DFT results

## BaAuIn2Ge in I4mm, neutral Au vacancy, 25-atom cell
PBEsol results
density of states within about 0.4 eV of the Fermi energy: 0.394 states/eV per atom